Calculated properties

## NbMnGe (P-62m, hexagonal), (10-10) face, 11.0 Å film
MACE-MPA-0 (machine-learned potential) results
γ_surf: 2.0 J/m^2

## TiSi3C4 (P3m1, trigonal)
GGA-PBE results
m_h* (harmonic average over directions): 0.620 mₑ